DFT (PBE) gives Zr3TiSiAl3 (Pm) a mean distance from the Si site to its 12 nearest neighbours of 2.904 Å.
DFT (PBEsol) gives Ag2In2Si (Cm) a mean distance from the Si site to its 12 nearest neighbours of 3.026 Å.